Computed values

DFT (PBEsol) predicts that ZrTiSi2 (zirconium titanium silicide) in Pmc21 (remark: doubtful: it includes the strain energy of another functional's geometry) has a ΔE_f of -0.89 eV/atom.

Measurements on Si0.5Ge0.5 (alloy, amorphous) find an optical gap of 1.45 eV (film, hydrogenated a-Si,Ge:H, about 50 at.% Ge, glow discharge, Tauc plot). DFT-LDA gives a (110)-oriented zinc-blende SiGe surface (21.5 Å thick hydrogen-passivated film) a calculated bandgap energy of 0.75 eV.

DFT (PBEsol) gives a (11-20)-oriented KO3Br surface in R3m (17.8 Å thin film) an E_surf of 0.16 J/m2.

DFT (PBEsol) predicts that In substituting for Si (site 2 of 3) in TiSiC2 in P3m1 (1 in 9) has a unit-cell edge length a of 3.220 angstrom, a c-axis lattice parameter of 15.85 angstrom, an average distance from the dopant site to its 4 nearest neighbors of 2.195 angstrom and a relative variation of the volume per atom of 2.382 %.